We ran PBEsol on HSE06 geometries on a defect pair of a vanadium-on-Si substitution and a P-on-Si substitution in 4H-SiC (4H polytype, charge +1, spin 1/2, on the quasi-cubic site of Si and the quasi-cubic site of Si, about C1 symmetry, nucleus: Si with 4 C at 1.87 to 1.89 Å, 3.15 Å from the atom with the most spin) (remark: the isotropic part lacks core polarization) and found that its isotropic ²⁹Si hyperfine coupling a is -36.3 MHz and its axial ²⁹Si hyperfine coupling b (A∥ = a + 2b) is -1.96 MHz.
We ran DD-PBE0 on HSE06 geometries on Au on Si's site next to interstitial Li in diamond cubic Si in Fd-3m (charge 0, spin 1, about C3v symmetry, nucleus: Si with 4 Si at 2.35 to 2.36 Å, 3.84 Å from the atom with the most spin, mean of 6 alike) (remark: the ground state is unsure; the isotropic part lacks core polarization) and found that its isotropic ²⁹Si hyperfine coupling a is -4.87 MHz and its axial ²⁹Si hyperfine coupling b (A∥ = a + 2b) is -1.73 MHz.
We ran HSE06 hybrid DFT on a Sc-on-Si substitution in beta-Si3N4 (charge 0, spin 1/2, about Cs symmetry, nucleus: Si with 4 N at 1.71 to 1.74 Å, 1.74 Å from the atom with the most spin, the lower in isotropic coupling's size of 2 such) (remark: the isotropic part lacks core polarization) and found that its isotropic ²⁹Si hyperfine coupling a is 24.2 MHz and its axial ²⁹Si hyperfine coupling b (A∥ = a + 2b) is 0.33 MHz.